Calculated properties

Crystal; Space group; Functional; Result
triclinic Rb3InI6O18; P-1; r2SCAN shifted to the HSE06 gap; "refractive index at long wavelengths 1.91; electronic permittivity 3.65; refractive index at 589 nm 1.96; birefringence at long wavelengths 0.101; birefringence at 589 nm 0.111; Abbe number 25"
rhombohedral B3N3Cl6; R3; r2SCAN+rVV10 shifted to the HSE06 gap; "refractive index at long wavelengths 1.74; electronic permittivity 3.03; refractive index at 589 nm 1.77; birefringence at long wavelengths 0.254; birefringence at 589 nm 0.271; Abbe number 44"
tetragonal ordered Cd0.25Zn0.75Se; P-4m2; r2SCAN+rVV10 shifted to the HSE06 gap; "refractive index at long wavelengths 2.48; electronic permittivity 6.15; refractive index at 589 nm 2.74; birefringence at long wavelengths 0.012; birefringence at 589 nm 0.038; onset of direct absorption at 1 per μm 2.15 eV"
Cs4GeTe6; P21/c; r2SCAN+rVV10 shifted to the HSE06 gap; "refractive index at long wavelengths 2.51; electronic permittivity 6.33; refractive index at 589 nm 3.14; birefringence at long wavelengths 0.494; birefringence at 589 nm 0.733; onset of direct absorption at 1 per μm 1.74 eV"
rhombohedral ordered FrI0.5Cl0.5; R-3m; r2SCAN+rVV10 shifted to the HSE06 gap; "refractive index at long wavelengths 1.69; electronic permittivity 2.85; refractive index at 589 nm 1.72; birefringence at long wavelengths 0.010; birefringence at 589 nm 0.011; Abbe number 32"
C24H20CuN14O6; P-1; r2SCAN+rVV10 shifted to the HSE06 gap; "refractive index at long wavelengths 1.80; electronic permittivity 3.23; refractive index at 589 nm 1.84; birefringence at long wavelengths 0.514; birefringence at 589 nm 0.573; Abbe number 24"
monoclinic Fr2H2Po; C2/c; r2SCAN+rVV10 shifted to the HSE06 gap; "refractive index at long wavelengths 2.08; electronic permittivity 4.34; refractive index at 589 nm 2.27; birefringence at long wavelengths 0.021; birefringence at 589 nm 0.029; Abbe number 6.5"
orthorhombic Fr2P2S6; Immm; r2SCAN+rVV10 shifted to the HSE06 gap; "refractive index at long wavelengths 2.01; electronic permittivity 4.03; refractive index at 589 nm 2.08; birefringence at long wavelengths 0.172; birefringence at 589 nm 0.207; Abbe number 17"